DFT results

Task: estimate the r²SCAN+U result for lindgrenite (Cu3Mo2O10H2).
Answer: fully spin-polarised energy range at the top of the valence band 0.03 eV and absolute difference between majority- and minority-spin CBM energies 0.14 eV